RPBE//rev-vdW-DF2 predicts that RuH2(PF3)4(a) → RuH(PF3)4(a) + H(a) on RuAl(110)-Al/Ru (remark: an earlier saddle may be higher; further bonds break past the saddle) has an apparent activation barrier, referenced to the gas-phase reactant of 0.50 eV.

RPBE//rev-vdW-DF2 predicts that the reaction AlI3* → AlI2* + I* on Al-terminated θ-CuAl2(001) precovered with 8.2 Cl per nm² (1.46 nm² cell) (remark: the surface itself rearranges; the layer rearranges into a higher form than its reference, and a lower one may exist; any barrier to entering the layer is left out) has an apparent activation barrier, referenced to the gas-phase reactant of 1.36 eV.

rev-vdW-DF2 gives H elimination from adsorbed Pt(CH3)2(CO)2 to adsorbed Pt(CH2)(CH3)(CO)2 on Si-terminated PtSi(011) (lattice axes b < a < c) carrying 17.7 Pt/nm² (surface cell area 1.58 nm²) (remark: this method missed its lab check on clean surfaces' barriers; the surface itself rearranges; only an estimate, as no saddle converged) an apparent activation barrier, referenced to the gas-phase reactant of -1.97 eV.

r²SCAN+rVV10//rev-vdW-DF2 predicts that the dissociation of adsorbed HCOOH into adsorbed HCOO and H on Ru(10-15) with 1.8 preadsorbed Cp ligands per nm² (surface cell area 1.69 nm²) (remark: the same calculation in rev-vdW-DF2 missed its lab check on clean surfaces' barriers; any barrier to entering the layer is left out) has an apparent activation barrier, referenced to the gas-phase reactant of -1.03 eV.

r²SCAN+rVV10//rev-vdW-DF2 predicts that the reaction MoH2Cp2* → MoH2(cyclo[CCHCHCHCH])(Cp)* + H* on Mo(110) precovered with 11.4 O per nm² (surface cell area 1.75 nm²) (remark: the same calculation in rev-vdW-DF2 missed its lab check on clean surfaces' barriers; the layer has a lower arrangement that the search missed; the barrier may be far too high, as the path may not begin at the reactant's lowest pose) has an apparent activation barrier, referenced to the gas-phase reactant of -1.69 eV.

RPBE//rev-vdW-DF2 predicts that the reaction Co(acac)2* → Co(acac)* + acac* on Si-terminated CoSi2(111) precovered with 8.1 H per nm² (1.49 nm² cell, acac: acetylacetonate) (remark: the layer has a lower arrangement that the search missed; DFT didn't follow the whole path) has an apparent activation barrier, referenced to the gas-phase reactant of 1.20 eV and a transition-state destabilization relative to the clean surface, both energies referenced to the gas (positive = less stable) of 0.17 eV.

optB88-vdW//rev-vdW-DF2 predicts that SiH3CH3* dissociation into SiH2CH3* and H* on the Si-terminated (112) surface of tetragonal MoSi2 with 6.5 preadsorbed Br atoms per nm² (surface cell area 1.24 nm²) (remark: the same calculation in rev-vdW-DF2 missed its lab check on clean surfaces' barriers; the layer has a lower arrangement that the search missed; the surface itself rearranges; the layer rearranges into a higher form than its reference, and a lower one may exist) has an apparent activation barrier, referenced to the gas-phase reactant of 0.91 eV.

rev-vdW-DF2 gives the elementary step HCOOH* ⟶ CHOH* + O* on an Ir(211) surface precovered with hexafluoroacetylacetonate at 1.6 nm⁻² (1.82 nm² cell, hfac: hexafluoroacetylacetonate) (remark: this method missed its lab check on clean surfaces' barriers; any barrier to entering the layer is left out) an apparent activation barrier, referenced to the gas-phase reactant of -0.47 eV.

optB88-vdW//rev-vdW-DF2 gives the reaction SiHCl3* → SiCl3* + H* on Co/Si-terminated CoSi(100) precovered with 1.3 iPr-amd per nm² (1.56 nm² cell, iPr-amd: N,N'-diisopropylacetamidinate) (remark: the same calculation in rev-vdW-DF2 missed its lab check on clean surfaces' barriers; any barrier to entering the layer is left out) an apparent activation barrier, referenced to the gas-phase reactant of -0.09 eV.

optB88-vdW//rev-vdW-DF2 predicts that the reaction AlCpCl2* → AlCl2* + (Cp)* on Al-terminated NiAl(100) (remark: the same calculation in rev-vdW-DF2 missed its lab check) has an apparent activation barrier, referenced to the gas-phase reactant of -3.22 eV.

optB88-vdW//rev-vdW-DF2 predicts that the elementary step C2H2* → 2 CH* on a CoAl(110) slab exposing both Al and Co and precovered with 4.4 AlCl/nm² (surface cell area 0.91 nm²) (remark: the same calculation in rev-vdW-DF2 missed its lab check on clean surfaces' barriers; the barrier may be too high, as the path starts above the reactants' lowest state; any barrier to entering the layer is left out) has an apparent activation barrier, referenced to the gas-phase reactant of -1.18 eV.

rev-vdW-DF2 predicts that Si2H6* → SiH3SiH2* + H* on Mo3Si(110), Si-terminated, 3.0 CO nm⁻² precoverage (surface cell area 1.35 nm²) (remark: this method missed its lab check on clean surfaces' barriers; the saddle has no imaginary mode on a rigid slab) has an apparent activation barrier, referenced to the gas-phase reactant of -1.65 eV and a transition-state destabilization relative to the clean surface, both energies referenced to the gas (positive = less stable) of -0.27 eV.

RPBE//rev-vdW-DF2 predicts that the reaction HCl* → Cl* + H* on Si-terminated MnP-type RhSi(011) (axes b < a < c) precovered with 8.8 Cl per nm² (1.58 nm² cell) (remark: the saddle has no imaginary mode on a rigid slab; any barrier to entering the layer is left out) has an apparent activation barrier, referenced to the gas-phase reactant of 1.20 eV.

r²SCAN+rVV10//rev-vdW-DF2 predicts that the reaction Rh(Me-amd)(CO)2* → Rh(CO)2* + Me-amd* on Rh(111) precovered with 7.6 CO per nm² (1.57 nm² cell, Me-amd: N,N'-dimethylacetamidinate) (remark: the same calculation in rev-vdW-DF2 missed its lab check on clean surfaces' barriers; any barrier to entering the layer is left out; the slab's lower magnetic state isn't used) has an apparent activation barrier, referenced to the gas-phase reactant of -2.90 eV.

r²SCAN+rVV10//rev-vdW-DF2 gives the reaction Si2H6* → 2 SiH3* on Si-terminated tetragonal WSi2(112) precovered with 9.6 CO per nm² (surface cell area 1.24 nm²) (remark: the same calculation in rev-vdW-DF2 missed its lab check on clean surfaces' barriers; the layer has a lower arrangement that the search missed; the saddle has no imaginary mode on a rigid slab; the surface itself rearranges; counts from the reactant's rearranged layer; the top may be too high, as its layer is in a higher form than the reactant's; the search may have missed a lower arrangement of the layer; may include a further rebuilding of the surface; the layer is metastable; DFT didn't follow the whole path) an apparent activation barrier, referenced to the gas-phase reactant of 1.42 eV and a transition-state destabilization relative to the clean surface, both energies referenced to the gas (positive = less stable) of 1.31 eV.

optB88-vdW//rev-vdW-DF2 gives the reaction SiH3N(C(CH3)(NCH(CH3)2))(CH(CH3)2)* → SiH2N(C(CH3)(NCH(CH3)2))(CH(CH3)2)* + H* on Cu(111) (remark: the same calculation in rev-vdW-DF2 missed its lab check) an apparent activation barrier, referenced to the gas-phase reactant of -0.83 eV.

optB88-vdW//rev-vdW-DF2 gives the elementary step SiBr2* → SiBr* + Br* on the Si-terminated (10-12) surface of NbSi2 at a preadsorbed Si coverage of 15.6 nm⁻² (surface cell area 1.53 nm²) (remark: the same calculation in rev-vdW-DF2 missed its lab check on clean surfaces' barriers; the layer has a lower arrangement that the search missed; the surface itself rearranges; the layer is metastable) an apparent activation barrier, referenced to the gas-phase reactant of -2.56 eV and a transition-state destabilization relative to the clean surface, both energies referenced to the gas (positive = less stable) of -0.60 eV.

RPBE//rev-vdW-DF2 predicts that the reaction SiH2I2* → SiHI2* + H* on Si-terminated C54-TiSi2(111) precovered with 4.4 CH3CH(CH3)O per nm² (1.36 nm² cell) (remark: the layer has a lower arrangement that the search missed; the surface itself rearranges; counts from the reactant's rearranged layer; the top may be too high, as its layer is in a higher form than the reactant's; the search may have missed a lower arrangement of the layer) has an apparent activation barrier, referenced to the gas-phase reactant of 3.75 eV.

optB88-vdW//rev-vdW-DF2 predicts that dissociation of adsorbed Si3H8 into adsorbed SiH3SiHSiH3 and adsorbed H on Ni-terminated δ-Ni2Si(100), axes ordered b < a < c, at a CH2CHCH2 precoverage of 2.9 nm⁻² (surface cell area 1.05 nm²) (remark: the same calculation in rev-vdW-DF2 missed its lab check on clean surfaces' barriers; the layer rearranges into a higher form than its reference, and a lower one may exist) has an apparent activation barrier, referenced to the gas-phase reactant of -1.64 eV and a transition-state destabilization relative to the clean surface, both energies referenced to the gas (positive = less stable) of 1.09 eV.